Computed values

r2SCAN predicts that RuO₂ (P4₂/mnm) (rutile-type lattice, shear plane (110), shear direction [001], with relaxation of all other stresses) (remark: run without spin, though a magnetic state lies lower at the highest stress; past the first instability in r2SCAN) has a distance between the Ru-O neighbours that the load stretches most (at 28% shear strain) of 2.090 Å and a distance between the Ru-O neighbours that the load stretches most (at 28.9% shear strain) of 2.102 Å.